{"compound": "Mn₃Ni₅", "space_group": "Cmmm", "method": "r2SCAN", "total magnetic moment per atom [μ_B/atom]": 0.7}
{"compound": "Zr6Sn16RuTaO48", "space_group": "P-31m", "method": "r2SCAN", "total magnetic moment per atom [μ_B/atom]": 0.1}
{"compound": "K₃Y₄Te₈", "space_group": "C2/m", "method": "r²SCAN+rVV10", "total magnetic moment per atom [μ_B/atom]": 0.0}
{"compound": "AuBiSb", "space_group": "P2₁3", "method": "r2SCAN", "total magnetic moment per atom [μ_B/atom]": 0.0}
{"compound": "Sr₃SiN₃", "space_group": "R3̄", "method": "r2SCAN", "total magnetic moment per atom [μ_B/atom]": 0.0}
{"compound": "Ba₂RuSn₃", "space_group": "P6̄2m", "method": "r2SCAN", "total magnetic moment per atom [μ_B/atom]": 0.0}
{"compound": "CsLiScIn₃", "space_group": "P4/nmm", "method": "r²SCAN+rVV10", "total magnetic moment per atom [μ_B/atom]": 0.0}
{"compound": "CaC4", "space_group": "Cmcm", "method": "r2SCAN", "total magnetic moment per atom [μ_B/atom]": 0.0}
{"compound": "NiAuBi₃", "space_group": "P2₁/m", "method": "r²SCAN+rVV10", "total magnetic moment per atom [μ_B/atom]": 0.0}
{"compound": "Ta₂NbAu₄", "space_group": "I4/mmm", "method": "r2SCAN", "total magnetic moment per atom [μ_B/atom]": 0.0}
{"compound": "CaZnO₂", "space_group": "R3̄m", "method": "HSE06", "total magnetic moment per atom [μ_B/atom]": 0.0}
{"compound": "BaNi₃O₇", "space_group": "R3̄", "method": "r²SCAN+U", "total magnetic moment per atom [μ_B/atom]": 0.0}